{"compound": "calcium neodymium aluminum oxide CaNdAlO4", "space_group": "Cmcm", "method": "r2SCAN", "density [g/cm³]": 5.57, "energy above competing phases [meV/atom]": 18, "lab value": "CaNdAlO4 (K2NiF4 type, I4/mmm): density = 5.52 g/cm³"}
{"compound": "thallium copper sulfide TlCu4S3", "space_group": "P4/mmm", "system": "(102) facet", "method": "r2SCAN", "surface energy [J/m²]": 0.26}
{"compound": "Ba4As2Te", "space_group": "I-42d", "method": "r2SCAN", "computed band gap [eV]": 1.50}
{"compound": "lutetium gold oxide LuAu3O6", "space_group": "C2/m", "method": "r2SCAN", "electronic permittivity by r2SCAN": 6.44}
{"compound": "vanadium chromium carbide VCr2C", "space_group": "Cmcm", "method": "r2SCAN", "energy of formation [eV per atom]": -0.10}
{"compound": "Mg2TiIr2 intermetallic", "space_group": "I4/mmm", "method": "r2SCAN", "bulk modulus [GPa]": 113}
{"compound": "scandium tantalum carbide Sc4Ta3C7", "space_group": "P2/m", "system": "without spin polarization", "method": "r2SCAN", "energy of formation [eV per atom]": -0.78}
{"compound": "SrSO4", "space_group": "Cmcm", "method": "HSE06", "computed least direct gap [eV]": 8.05}
{"compound": "BaPdS", "space_group": "Cmcm", "method": "HSE06 with spin-orbit coupling", "excess of the least direct gap over the band gap by HSE06 with spin-orbit coupling [eV]": 0.00, "narrowing of HSE06's band gap by spin-orbit coupling [eV]": 0.01}
{"compound": "LiTbP4O12", "space_group": "C2/c", "method": "r2SCAN", "remark": "4f moments left out", "net moment [μB per atom]": 0.00}
{"compound": "Cu16Cd8Si7PoTe32", "space_group": "P-42m", "method": "HSEsol", "volume [Å³ per atom]": 27.7}
{"compound": "GeSb4Se7", "space_group": "P-3m1", "method": "vdW-DF-cx", "density [g/cm³]": 5.99, "energy above competing phases [meV/atom]": -3, "states at Fermi level [per eV per atom]": 0.00}